Computed values

unpassivated silicon (100) in the p(2×2) tilted-dimer structure, C atom (bonded to 3 H and N; one of 4 alike) of intact adsorbed Zr(NEtMe)4, coverage 0.42 per nm²; r²SCAN ΔSCF on r²SCAN+rVV10 geometries (remark: its lab check passed, but had no case like this; partly dissociated, with a bond stretched by over 18%); C 1s core-level binding energy (CLBE, from the surface's pre-adsorption vacuum level, aligned to one measured peak): 290.89 eV
bare m-HfO$_2$($\bar{1}$11) surface, C atom (in C11H10Co2O5; bonded to 2 C and 2 Co) of the adsorbed product of the step CCTBA → CO* + C11H10Co2O5* (CCTBA dissociates at its Co-C bond), coverage 0.76 per nm²; PBEsol ΔSCF on r²SCAN+rVV10 geometries (remark: its lab check passed, but had no case like this; the product may have lower forms); C 1s core-level binding energy (CLBE, from the surface's pre-adsorption vacuum level, aligned to one measured peak): 289.87 eV
bare Mo(110) surface, C atom (bonded to H and 2 C, and to Mo of the surface; C-C 1.43 to 1.47 Å, C-surface Mo 2.49 Å; one of 3 alike) of intact adsorbed SiPh(OMe)3, coverage 0.65 per nm²; PBEsol ΔSCF on r²SCAN+rVV10 geometries (remark: its lab check passed, but had no case like this); C 1s binding energy (referenced to the Fermi level, calibrated to one measured line): 284.78 eV
bare Ru(0001) surface, C atom (bonded to 3 C) of intact adsorbed Pt(MeCp)Me3, coverage 0.99 per nm²; PBEsol ΔSCF on r²SCAN+rVV10 geometries (remark: its lab check passed, but had no case like this; partly dissociated, with a bond stretched by over 18%; at best metastable, as a reacted form is lower); C 1s binding energy (referenced to the Fermi level, calibrated to one measured line): 284.19 eV
hydroxylated monoclinic ZrO2(-111), with 4.5 bridging OH per nm², C atom (bonded to 2 H, N and C) of intact adsorbed BuNH2, coverage 0.75 per nm²; r²SCAN ΔSCF on r²SCAN+rVV10 geometries (remark: its lab check passed, but had no case like this; a bond of the surface opens); C 1s core-level binding energy (CLBE, from the surface's pre-adsorption vacuum level, aligned to one measured peak): 290.53 eV
α-cristobalite SiO$_2$(101) surface with 4.9 single silanol groups per nm², C atom (in C10H10O3Sc; bonded to H, 2 C and Sc; C-C 1.47 to 1.52 Å, C-Sc 2.31 Å) of the adsorbed product of the step O-Sc(C5H5)2* + O3 → O-Sc(C5H5)(C5H5O3)* (earlier: ScCp3 binds at O-H and loses Cp as CpH), coverage 0.61 per nm²; HSE06 ΔSCF on r²SCAN+rVV10 geometries (remark: its lab check passed, but had no case like this; the product may have lower forms); C 1s core-level binding energy (CLBE, from the surface's pre-adsorption vacuum level, aligned to one measured peak): 288.99 eV
bare Cu(100) surface, C atom (in C2H5; bonded to 3 H and C) of the adsorbed product of the step ZnEt2 → ZnEt* + Et*, coverage 0.99 per nm²; r²SCAN ΔSCF on r²SCAN+rVV10 geometries (remark: its lab check passed, but had no case like this; the product may have lower forms); C 1s binding energy (referenced to the Fermi level, calibrated to one measured line): 284.24 eV
clean β-Si$_3$N$_4$(0001) surface, C atom (bonded to 3 H and C; 1.9 Å above the adsorbate-free surface's top heavy atom; one of 2 alike) of intact adsorbed SiH3(NiPr2), coverage 0.67 per nm²; PBEsol ΔSCF on r²SCAN+rVV10 geometries (remark: its lab check passed, but had no case like this; the surface is metastable, as it has a lower form; at best metastable, as a reacted form is lower); C 1s core-level binding energy (CLBE, from the surface's pre-adsorption vacuum level, aligned to one measured peak): 290.95 eV
non-crystalline Al$_2$O$_3$ carrying 7.2 OH per nm² of surface, C atom (in a molecule with no bond to the surface; bonded to O and W; one of 6 alike) of intact adsorbed W(CO)6, coverage 0.90 per nm²; HSE06 ΔSCF on r²SCAN+rVV10 geometries (remark: its lab check passed, but had no case like this; one small patch, and a learned potential made the glass; the surface is metastable, as it has a lower form; a bond of the surface opens); C 1s core-level binding energy (CLBE, from the surface's pre-adsorption vacuum level, aligned to one measured peak): 292.93 eV